{"formula": "NiPa2PTe", "sg": "P63/mmc", "xc": "r²SCAN", "remark": "the magnetic order is undecided", "magnetization M [μ_B/atom]": 0.19}